Calculated properties

Q: What does r²SCAN give for tetragonal CeTiGe (space group I4/mmm, tetragonal)?
A: The net magnetic moment μ is 1.0 Bohr magnetons per atom.

Q: What does r2SCAN+rVV10 give for orthorhombic InTa2Se4 (space group Imm2, orthorhombic)?
A: The net magnetic moment μ is 0.0 Bohr magnetons per atom.